CaPtZnAl2 (space group I4mm) was studied in vdW-DF-C09, where its volume equals 18.9 Å³ per atom.